Simulation summary

With LDA, we obtain for polar orthorhombic (Pca21) Hf0.5Zr0.5O2 with Se on 1.56% of the anion sites (stress-free, one quasi-random Hf16Zr16O63Se cell, uniform polarization reversal through the tetragonal structure) (remark: the same calculation in r2SCAN+rVV10 missed its lab check; the tetragonal structure is distorted; real films switch at far lower fields) an intrinsic coercive field from the path's steepest slope (forward) of 17.7 MV/cm and an intrinsic coercive field from the path's steepest slope (backward) of 16.0 MV/cm.